a-HfO2 with an OH site density of 6.7 sites/nm², reaction O-H* + HfCp(NMe2)3 → O-Hf(C5H5)(NMe2)2* + HNMe2 (HfCp(NMe2)3 = (cyclopentadienyl)tris(dimethylamido)hafnium) at a full inhibitor layer of pivalic acid (bound by tBuCOOH + OH* → C5H9O2* + H2O; 3.3 per nm²), A = 1.19 nm² per cell by optB88-vdW//r2SCAN+rVV10 (remark: not checked against measurements; a surface atom is drawn up, over an unknown barrier; an unconfirmed saddle; one patch of a glass that a learned potential made) -> transition-state energy relative to the separated reactants 1.65 eV, activation energy from the adsorbed state 2.58 eV, ΔETS, inhibited minus uninhibited surface, each at its best site 3.38 eV
pristine Ru(0001), reaction Ru(EtCp)(dmpd) → C14H19Ru* + H* (by C-H scission; Ru(EtCp)(dmpd) = (2,4-dimethylpentadienyl)(ethylcyclopentadienyl)ruthenium) at a full inhibitor layer of acetylacetone (enol) (bound by Hacac → C5H7O2* + ½ H2; 2.5 per nm²), A = 1.57 nm² per cell by optB88-vdW//r2SCAN+rVV10 (remark: not checked against measurements; the inhibitors move aside, over an unknown barrier) -> transition-state energy relative to the separated reactants 0.54 eV, activation energy from the adsorbed state 1.71 eV, ΔETS, inhibited minus uninhibited surface, each at its best site 1.59 eV, reaction energy before product desorption, relative to the separated reactants 0.10 eV
pristine W(110), reaction HfCp2Me2 → Hf(C5H5)2Me* + Me* (HfCp2Me2 = bis(cyclopentadienyl)dimethylhafnium) at a full inhibitor layer of acetylacetone (enol) (bound by Hacac → C5H7O2* + ½ H2; 2.7 per nm²), A = 1.48 nm² per cell by rev-vdW-DF2//r2SCAN+rVV10 (remark: not checked against measurements; from a constrained structure, not a true saddle; the inhibitors move aside, over an unknown barrier) -> transition-state energy relative to the separated reactants 2.05 eV, activation energy from the adsorbed state 2.61 eV, ΔETS, inhibited minus uninhibited surface, each at its best site 3.93 eV
a-SiO2 with an OH site density of 4.1 sites/nm², reaction Mo(CO)6 → Mo(CO)5* + CO at a full inhibitor layer of acetic acid (bound by AcOH + OH* → C2H3O2* + H2O; 3.4 per nm²), A = 1.45 nm² per cell by optB88-vdW//r2SCAN+rVV10 (remark: not checked against measurements; one patch of a glass that a learned potential made; the slab has a lower form) -> transition-state energy relative to the separated reactants 0.56 eV, activation energy from the adsorbed state 1.41 eV, ΔETS, inhibited minus uninhibited surface, each at its best site 0.42 eV, reaction energy before product desorption, relative to the separated reactants 0.21 eV, energy of the separated products relative to the separated reactants 0.50 eV
a-Si3N4 with 4.3 NH2/nm² and 4.3 NH/nm², reaction N-H* + TaCl5 → N-TaCl4* + HCl, A = 1.16 nm² per cell by HSE06-D3(BJ)//r2SCAN+rVV10 (remark: r2SCAN+rVV10 missed its lab check on barriers; its edge-sharing tetrahedra may be unusually reactive; one patch of a glass that a learned potential made; the slab has a lower form) -> transition-state energy relative to the separated reactants -1.25 eV
a-Al2O3 with an OH site density of 7.2 sites/nm², reaction [C3H7O]* + MoO2Cl2 → Cl* + [C3H7O]MoO2Cl at a full inhibitor layer of isopropanol (bound by iPrOH + OH* → C3H7O* + H2O; 3.6 per nm²), A = 1.11 nm² per cell by ωB97M-V//r2SCAN+rVV10 (remark: not checked against measurements; from a constrained structure, not a true saddle; one patch of a glass that a learned potential made; the constraint may raise the top; the slab has a lower form; the true top may be higher) -> transition-state energy relative to the separated reactants -0.13 eV, activation energy from the adsorbed state 0.54 eV
clean TiN(100), reaction Ru(dmbd)(CO)3 → Ru(dmbd)(CO)2* + CO* (Ru(dmbd)(CO)3 = tricarbonyl(2,3-dimethylbutadiene)ruthenium) at a full inhibitor layer of ethanol (bound by EtOH → C2H5O* + ½ H2; 6.7 per nm²), less one molecule per cell,, A = 1.78 nm² per cell by rev-vdW-DF2//r2SCAN+rVV10 (remark: not checked against measurements) -> transition-state energy relative to the separated reactants 1.63 eV, ΔETS, inhibited minus uninhibited surface, each at its best site 2.19 eV, reaction energy before product desorption, relative to the separated reactants 0.46 eV